H-terminated Si(001)-(2×1) apart from the reaction site, with one subsurface P atom directly below the reaction site, reaction SiH2Cl2(g) → SiH2Cl* + Cl* (dissociative adsorption) at the two atoms of one dimer (bare Si and bare Si), A = 2.36 nm² per surface cell | r2SCAN+rVV10 | d(Si–Si) at the TS (bond formed) 2.74 Å | TS distance between the Cl and Si atoms that become bonded 4.36 Å | TS bond length of the Si–Cl bond that is cleaved 2.09 Å | lower limit of the transition-state imaginary frequency 44 cm^-1
H/Si(110) surface, H-covered everywhere but the reaction site, reaction SiH4(g) → SiH3* + H* (dissociative adsorption) at two top atoms that surface each other across a trough (bare Si and bare Si), A = 1.25 nm² per surface cell | r2SCAN+rVV10 | d(Si–Si) at the TS (bond formed) 2.98 Å | TS distance between the H and Si atoms that become bonded 2.18 Å | TS bond length of the Si–H bond that is cleaved 1.57 Å | lower limit of the transition-state imaginary frequency 398 cm^-1
H-saturated 4H-SiC(0001), reaction SiH4(g) + H* → SiH3* + H2(g) (exchange with a surface group; the molecule's Si atom gives one of its own H atoms to the leaving group, and takes the surface's) at a surface Si atom, A = 0.98 nm² per surface cell | r2SCAN+rVV10 (remark: the saddle covers only part of the step) | d(Si–Si) at the TS (bond formed) 4.25 Å | TS distance between the Si and H atoms that become bonded 2.79 Å | d(H–H) at the TS (bond formed) 1.14 Å | length of the shortest of 3 scissile Si–H bonds in the TS geometry 1.49 Å | TS bond length r(Si–H), longest of 3 bonds broken in the reaction 1.64 Å | lower limit of the transition-state imaginary frequency 1029 cm^-1
Si(001)-2×1 with H background coverage around the reaction site and one Sn surface atom at the nearest like site not bonded to that site, reaction SiH2Cl2(g) → SiH2Cl* + Cl* (dissociative adsorption) at the two atoms of one dimer (bare Si and bare Si), A = 2.36 nm² per surface cell | r2SCAN+rVV10 | d(Si–Si) at the TS (bond formed) 3.01 Å | TS distance between the Cl and Si atoms that become bonded 2.39 Å | TS bond length of the Si–Cl bond that is cleaved 2.17 Å | lower limit of the transition-state imaginary frequency 58 cm^-1
clean Si0.5Ge0.5(001)-(2×1) at the in-plane lattice constant of Si (−2.0% strain), reaction SiH4(g) → SiH3* + H* (dissociative adsorption) at the two atoms of one dimer (bare Si and bare Si), A = 2.36 nm² per surface cell | r2SCAN+rVV10 (remark: one random arrangement of the alloy) | d(Si–Si) at the TS (bond formed) 2.76 Å | TS distance between the H and Si atoms that become bonded 1.60 Å | TS bond length of the Si–H bond that is cleaved 1.73 Å | lower limit of the transition-state imaginary frequency 189 cm^-1